Calculated properties

VW (space group I4$_1$/amd, #141), biaxially strained by -3% in the (001) plane / PBEsol / density of states within about 0.2 eV of the Fermi level: 0.809 states/eV per atom / energy relative to the unstrained cell: 33.35 meV/atom / mean in-plane stress, positive in tension: -13.47 GPa
ZrPt2Se6 (space group P-3m1), +1% uniaxial strain along [1-100] / PBE+D3(BJ) / density of states within about 0.2 eV of the Fermi level: 0.150 states/eV per atom / energy relative to the unstrained cell: 0.800 meV/atom / uniaxial stress, positive in tension: 1.201 GPa
LiCoAs (space group P4/nmm) / PBE / density of states within about 0.2 eV of the Fermi level: 0.715 states/eV per atom
Ga$_2$LiRu (space group Fm$\bar{3}$m, #225) / PBEsol / density of states within about 0.2 eV of the Fermi level: 0.405 states/eV per atom / mean Fermi velocity: 7.192 10⁵ m/s / shear modulus (Hill average): 47.75 GPa / Young's modulus (Hill average): 127.8 GPa / elastic constant C11: 152.9 GPa / elastic constant C12: 121.0 GPa